Calculated properties

rearranged form of bare β-Si3N4(0001), one impact of a neutral 5 eV H atom, incident along the normal, aimed at a point 0.1 Å from the highest Si atom, on a line that passes 0.10 Å from Si 0.6 Å below the top and 1.66 Å from N at the top, slab at 0 K / PBEsol molecular dynamics (remark: not checked against measurements; one trajectory, not a mean) / final translational energy E$_{f}$ of scattered H 4.49 eV / fraction of incident energy retained by the reflected H 89.7 %